CaPdAgSn2 (C2); DFT-r2SCAN; mean atomic volume: 24 Å³/atom
In2Al6N4Sb3As (Cm), lattice fixed to that of Ga2Al6N4Sb3As; DFT-HSE06; density of states within about 0.4 eV of the Fermi energy: 0.172 states/eV per atom
CsNiS2 (Immm); DFT-r2SCAN; mean atomic volume: 28 Å³/atom
ScGe2SbTe5 (P3m1), +2% biaxial strain in the (0001) plane, other dimensions held; DFT (LDA); calculated band gap E_g: 0.4 eV
thallium arsenic selenide (R3m); GW (G0W0@PBEsol); calculated band gap E_g: 0.7 eV; vs experiment: band gap 1.3 eV
FeIrNiGa (F-43m); optB88-vdW; density of states within about 0.2 eV of the Fermi energy: 1.024 states/eV per atom; mean Fermi velocity ⟨v_F⟩: 2.163 10⁵ m/s; spin polarization around the Fermi energy: -63.66 %; maximum site-projected spin moment: 2.827 Bohr magnetons
BaAuBiS3 (P21/m); DFT-r2SCAN; mean atomic volume: 25 Å³/atom
Sc2TiIn (P4/mmm), lattice fixed to that of Sc2ZrIn; DFT-r2SCAN; elastic constant C13: 52.71 GPa; elastic constant C33: 67.55 GPa; elastic constant C44: 68.70 GPa; ν_VRH: 0.258; aggregate compressional wave velocity V_P: 4.762 km/s; S-wave velocity of the polycrystalline material: 2.721 km/s